Computed values

Calculations on a neutral missing Pd atom (V_{Pd}) (site 3 of 3) in Pd5Cu3 [Cmmm] (32 atoms/cell) with MVS yield a density of electronic states g(E) within roughly 0.4 eV on either side of the Fermi level of 0.867 states/eV per atom.